{"compound": "HfIr", "space_group": "P4/mmm, no. 123", "method": "r2SCAN meta-GGA", "elastic Debye temperature [K]": 260.4}
{"compound": "Fe₃InSn₂", "space_group": "P6/mmm, no. 191", "system": "pressurized to 4 GPa", "method": "PBEsol+DMFT", "computed band gap [eV]": 0.00}
{"compound": "LaInAl₂O₆", "space_group": "R32, no. 155", "method": "r2SCAN meta-GGA", "formation energy [eV per atom]": -3.06}
{"compound": "AgAu₂AsTe₄", "space_group": "I-42m, no. 121", "method": "DFT (PBEsol)", "density of states within about 0.2 eV of the Fermi level [states/eV per atom]": 0.443}
{"compound": "NiCuAl", "space_group": "Imma", "system": "at 1.5 GPa", "method": "HSEsol", "remark": "doubtful: the k-mesh, or the interpolation on it, may be too coarse", "density of states within about 0.2 eV of the Fermi level [states/eV per atom]": 0.373}
{"compound": "RbBaRhF₆", "space_group": "F-43m, no. 216", "method": "DFT (PBEsol)", "static dielectric constant": 12.8}
{"compound": "CdBe₄S₂Se₃", "space_group": "Imm2, no. 44", "method": "r2SCAN meta-GGA", "formation energy [eV per atom]": -0.94}
{"compound": "Pt₅Si₃", "space_group": "Pbam, no. 55", "method": "r2SCAN meta-GGA", "formation energy [eV per atom]": -0.55}
{"compound": "LiNb3O8", "space_group": "P21/c", "method": "r2SCAN meta-GGA", "static dielectric constant": 34.6, "measured": "static permittivity = 34"}
{"compound": "Ba₃MgTa₂S₉", "space_group": "P-3m1, no. 164", "method": "HSE06 hybrid DFT", "formation energy [eV per atom]": -1.64}
{"compound": "H₄CrO₂Cl₂", "space_group": "C2/m, no. 12", "system": "120° spin spiral", "method": "WC", "largest spin moment on one atom [μB]": 2.981, "energy relative to the parallel start [meV per Cr atom]": -13.66}
{"compound": "BeCd₃Te₄", "space_group": "I-42m, no. 121", "system": "under +1.12% shear between [100] and [001]", "method": "LC-ωPBE", "computed smallest direct gap [eV]": 6.362}
{"compound": "Sn3S2Te4", "space_group": "P3m1", "system": "+3% uniaxial strain along [11-20]", "method": "mBEEF", "density of states within about 0.2 eV of the Fermi level [states/eV per atom]": 0.310}
{"compound": "YNiIn", "space_group": "Pnma, no. 62", "method": "r2SCAN meta-GGA", "formation energy [eV per atom]": -0.55}
{"compound": "NbTi3P2", "space_group": "I4mm", "method": "r²SCAN+SOC", "computed band gap [eV]": 0.00}
{"compound": "Ca₃Sn₂GeF₁₈", "space_group": "R32, no. 155", "method": "DFT (PBEsol)", "median energy of the optical transitions [eV]": 12.62}
{"compound": "Sc₂TiCu", "space_group": "P4/mmm, no. 123", "system": "-1.5% uniaxial deformation along [001]", "method": "PET-MAD-S 1.6 (machine-learned potential)", "energy relative to the unstrained cell [meV/atom]": 0.801, "uniaxial stress, positive in tension [GPa]": -0.867}
{"compound": "ordered Al₂Si₀.₅Ge₀.₅S₅", "space_group": "P1, no. 1", "method": "DFT (PBEsol)", "formation energy [eV per atom]": -0.76}
{"compound": "LaAgAuGa₂", "space_group": "P4/nmm, no. 129", "method": "r2SCAN meta-GGA", "volume [Å³ per atom]": 21.0}
{"compound": "Sc₃CoPt₂", "space_group": "P4/mmm, no. 123", "system": "-1.5% biaxial strain parallel to (001)", "method": "DFT-LDA", "density of states within about 0.2 eV of the Fermi level [states/eV per atom]": 0.628}
{"compound": "Cu₂CoSe₃", "space_group": "Pmmn, no. 59", "method": "DFT (PBEsol)", "formation energy [eV per atom]": -0.07}
{"compound": "B2CSe", "space_group": "I-42d", "method": "mBEEF", "volume [Å³ per atom]": 9.7}
{"compound": "YAP (yttrium orthoaluminate)", "system": "+1% biaxial strain parallel to (100)", "method": "DFT (PBEsol)", "electron effective mass [electron masses]": 1.54}
{"compound": "Cr₅PtPdNi₃", "space_group": "Amm2, no. 38", "method": "PET-OMat-S (machine-learned potential)", "lowest optical phonon at the zone centre (negative if imaginary) [cm⁻¹]": 103.4}
{"compound": "ordered Ti₀.₂₅Zr₀.₇₅Se₁.₅Te₀.₅", "space_group": "P3m1, no. 156", "system": "pressurized to 4.5 GPa", "method": "r²SCAN+rVV10", "volume [Å³ per atom]": 23.6}
{"compound": "Re₃S₃Se₂Te", "space_group": "Cm, no. 8", "method": "vdW-DF-cx", "density of states within about 0.2 eV of the Fermi level [states/eV per atom]": 0.366}
{"compound": "Sr₂CoSbO₆", "space_group": "I4/m, no. 87", "method": "r²SCAN-L", "remark": "not the ground state; doubtful: the gap is so narrow that the bands may be crossed or inverted", "computed band gap [eV]": 0.13}
{"compound": "NbCo₂Al", "space_group": "P4/mmm, no. 123", "method": "RPA@r²SCAN", "formation energy [eV per atom]": -0.28}
{"compound": "Ca₂TaO₃", "space_group": "C2/m, no. 12", "method": "r2SCAN meta-GGA", "remark": "doubtful: a missing or small moment may come from starting with too little spin, or none", "formation energy [eV per atom]": -2.45}
{"compound": "ScCoSiC", "space_group": "Pmc2₁, no. 26", "method": "HSE06 hybrid DFT", "computed band gap [eV]": 0.00}
{"compound": "delafossite silver gallium oxide", "space_group": "R-3m, no. 166", "system": "+2.25% (0001) biaxial strain, out-of-plane dimension fixed", "method": "TPSSh", "computed smallest direct gap [eV]": 2.670, "energy relative to the unstrained cell [meV/atom]": 11.24, "mean in-plane stress, positive in tension [GPa]": 6.749, "measured": "unstrained AgGaO2 (β, cristobalite structure, Pna21): band gap = 2.18 eV"}
{"compound": "Cd3Mg2Te5", "space_group": "R3m", "system": "+1.6% biaxial strain in the (0001) plane", "method": "r2SCAN meta-GGA", "electron effective mass [electron masses]": 0.13}